DFT results

With r²SCAN+rVV10, we obtain for hexagonal silver(I) chloride (P6_3/mmc, No. 194) a net moment of 0.00 μB/atom.

Calculations on Cs2AuCl4 (Cmmm) with r²SCAN+rVV10 yield a net moment of 0.00 μB/atom.

Calculations on orthorhombic ordered LaYSn1.5Si0.5 (Amm2, No. 38) with r2SCAN yield a net moment of 0.00 μB/atom.

Calculations on LiLa2HO3 (Immm) with r²SCAN+rVV10 yield a net moment of 0.00 μB/atom.

Calculations on hexagonal BeNbSi (P6_3/mmc, No. 194) with r2SCAN yield a net moment of 0.00 μB/atom.

Calculations on trigonal Pa2C2S (P-3m1, No. 164) with r2SCAN yield a net moment of 0.00 μB/atom.

With r2SCAN, we obtain for ZrTiH2 (Pmmm) a net moment of 0.00 μB/atom.

Calculations on tetragonal Zr2Mg2Sc (I4/mmm, No. 139) with r2SCAN yield a net moment of 0.00 μB/atom.

With optB86b-vdW, we obtain for CuHg2Cl2 (P-4m2) a net moment of 0.07 μB/atom.

With PBEsol, we obtain for Y4PtTe3 (Pm-3m) a net moment of 0.00 μB/atom.

Calculations on rhombohedral ordered Na0.5Li0.5SnCl3 (R3, No. 146) with r2SCAN yield a net moment of 0.00 μB/atom.

With PBEsol, we obtain for LiMgIrZn (F-43m) a net moment of 0.00 μB/atom.

With r²SCAN+rVV10, we obtain for monoclinic trisodium antimonate (P2/c, No. 13) a net moment of 0.00 μB/atom.

With r²SCAN+rVV10, we obtain for RbTa3O6 (P-62m) a net moment of 0.00 μB/atom.

Calculations on tetragonal Bi2In2Cs (I4/mmm, No. 139) with r²SCAN+rVV10 yield a net moment of 0.00 μB/atom.

With rev-vdW-DF2, we obtain for BaCdTlH (P4/nmm) a net moment of 0.00 μB/atom.

With r2SCAN, we obtain for monoclinic PdCuRbTe5 (P2_1/m, No. 11) a net moment of 0.00 μB/atom.

Calculations on orthorhombic CuPt2Li (Imma, No. 74) with r2SCAN yield a net moment of 0.00 μB/atom.

Calculations on Sc4N3S (R-3m) with r2SCAN yield a net moment of 0.00 μB/atom.

With r2SCAN, we obtain for tetragonal Mo2AcRbO8 (I-4, No. 82) a net moment of 0.00 μB/atom.

With HSE06, we obtain for monoclinic rubidium hydrogen sulfide (P2_1/m, No. 11) a net moment of 0.00 μB/atom.

With r²SCAN+rVV10, we obtain for hexagonal ordered ZrBeGe0.5Si0.5 (P-6m2, No. 187) a net moment of 0.00 μB/atom.

With r2SCAN, we obtain for fluorite-type PtAl2 (Fm-3m) a net moment of 0.00 μB/atom.

Calculations on orthorhombic Cu2Sr2O5 (Pbam, No. 55) with r2SCAN yield a net moment of 0.00 μB/atom.